{"compound": "clean W(110) surface", "system": "reaction WOCl4 → WOCl4* (between the inhibitors) at a full inhibitor layer of butanethiol (bound by BuSH → C4H9S* + ½ H2; 6.1 per nm²), less one molecule per cell,, 1.48 nm² cell, gas at 10 Pa", "method": "transition-state theory on rev-vdW-DF2//r2SCAN+rVV10", "remark": "not checked against measurements; a lower path may exist; from a constrained structure, not a true saddle; its electronic state is in doubt; the adsorbed precursor is ionized, so this holds only at about one per cell; the inhibitors move aside, over an unknown barrier; the reference layer relaxed to a lower form; the top may be a constrained point on the way into the layer; with estimated vibrations", "Arrhenius Ea of the reaction from the adsorbed state at 400 °C [eV]": 0.23, "log10 of the rate constant from the adsorbed state in s⁻¹ at 400 °C": 10.5}
{"compound": "unpassivated, adsorbate-free p(2x2) Ge(100) with asymmetric surface dimers", "system": "reaction Si2H6 → SiH2(SiH3)* + H*, 1.28 nm² cell, gas at 10 Pa", "method": "transition-state theory on rev-vdW-DF2//r2SCAN+rVV10", "remark": "this method missed its lab check on sticking probabilities; a lower path may exist", "Arrhenius Ea of the reaction from the adsorbed state at 250 °C [eV]": 0.47, "log10 of the rate constant from the adsorbed state in s⁻¹ at 250 °C": 6.8, "log10 of the reverse rate constant in s⁻¹ at 250 °C": 0.7, "log10 of forward reaction events per site per second at 250 °C, disregarding the reverse reaction": -0.6}
{"compound": "clean Pt(111) surface", "system": "reaction [C4H7O]* + MoO2Cl2 → Cl* + [C4H7O]MoO2Cl* at a full inhibitor layer of butanal (bound by butanal → C4H7O* + ½ H2; 5.4 per nm²), less one molecule per cell,, 1.67 nm² cell, gas at 10 Pa", "method": "transition-state theory on optB88-vdW//r2SCAN+rVV10", "remark": "not checked against measurements; from a constrained structure, not a true saddle; the reference layer relaxed to a lower form; the top may be a constrained point on the way into the layer; with estimated vibrations", "Arrhenius Ea of the reaction from the adsorbed state at 400 °C [eV]": 0.52, "log10 of the rate constant from the adsorbed state in s⁻¹ at 400 °C": 9.3, "log10 of forward reaction events per site per second at 400 °C, disregarding the reverse reaction": -1.6}
{"compound": "Cu2O(100) with 5.6 bridging OH per nm² (a model of copper's native oxide), carrying the product of Mo(cht)(CO)3 → Mo(cht)(CO)2* + CO", "system": "reaction Mo(cht)(CO)2* + H2 → Mo(cht)(CO)2(H2) (which leaves the surface), 1.43 nm² cell, gas at 10 Pa", "method": "transition-state theory on optB88-vdW//r2SCAN+rVV10", "remark": "not checked against measurements; the reference surface relaxed to a lower form", "Arrhenius Ea of the reaction from the adsorbed state at 250 °C [eV]": 0.85, "log10 of the rate constant from the adsorbed state in s⁻¹ at 250 °C": 3.3, "log10 of the reverse rate constant in s⁻¹ at 250 °C": 9.1, "−kB d ln k_des/d(1/T) of the gaseous product at 250 °C [eV]": 0.72, "log10[k_des(product) (s⁻¹)] at 250 °C": 10.7, "log10 of the reaction probability at 250 °C": -9.0}